We ran r2SCAN on an O atom (bonded to 2 Ga and 1 Zn; 3.39 Å from the defect) at interstitial H (charge -1; as a hydroxyl; nearest metals Ga at 2.6 Å, In at 2.7 Å, In at 2.7 Å, In at 2.9 Å and Zn at 3.0 Å) in amorphous InGaZnO4 of low density (5.24 g/cm³) (remark: not checked against measurements; a learned potential made the glass; metals trap two of the electrons, and in HSE06 such forms are almost never as stable as charge +1; includes a lasting rearrangement of the glass; without the cell's charged background, about 0.2 eV higher per unit of positive charge; with the core hole its sign may differ) and found that its initial-state O 1s core-level binding energy shift relative to the O average in the defect-free film is 0.45 eV and its O 1s binding energy shift in the initial-state approximation, relative to the same atom without the defect is 0.06 eV.